DFT results

interstitial N solute at the symmetric tilt grain boundary of C11b WSi₂ with boundary plane (103) and tilt axis [010], Γ = 1/1.00 atoms/nm² by RPBE (remark: not checked against measurements) -> segregation energy at the most stable site, relative to an interstitial site in bulk WSi₂ (negative = favourable) -1.33 eV
N interstitial at the coincidence interface between tetragonal WSi₂(110) and Ta-terminated TaN(0001) (WC structure), most favourable interstitial site, a single solute atom per 0.71 nm², 4:9 in-plane cell ratio, misoriented by 0.2°, TaN strained 3.1%/2.3% by r²SCAN (remark: not checked against measurements; an idealized interface, with no sites tried inside the TaN) -> energy change on segregation from an interstitial site in bulk WSi₂ (negative if energetically favourable) -4.54 eV
interstitial C at the coincidence interface of tetragonal WSi₂(110) with N-terminated TiN(111), most favourable interstitial site, a single solute atom per 0.71 nm², 4:9 in-plane cell ratio, misoriented by 0.2°, TiN strained 1.2%/0.4% by r²SCAN (remark: not checked against measurements; an idealized interface, with no sites tried inside the TiN) -> energy change on segregation from an interstitial site in bulk WSi₂ (negative if energetically favourable) -4.00 eV